DFT results

the Ti-W-Ir compound Ti4WIr3 [Im-3m] was studied in GGA-PBEsol, where its shear modulus equals 57 GPa and its Young's modulus equals 159 GPa.
Ba2HfO4 [I4/mmm] was studied in r²SCAN, where its shear modulus equals 62 GPa and its Young's modulus equals 159 GPa.